Simulation summary

With r2SCAN meta-GGA, we obtain for GaHfN (space group P3m1) a heat of formation of -0.92 eV per atom.
With r2SCAN meta-GGA, we obtain for Cs3Au3Bi2 (space group Cmce, orthorhombic) a net magnetic moment μ of 0.00 μB per atom.
With r²SCAN+U, we obtain for MgVO2 (space group Pmmn, orthorhombic) a modulus of rigidity of 120 GPa and an elastic modulus of 293 GPa.
Calculations on MnIr2O5 (space group Pmn2_1, orthorhombic) with r²SCAN+U yield a heat of formation of -1.25 eV per atom.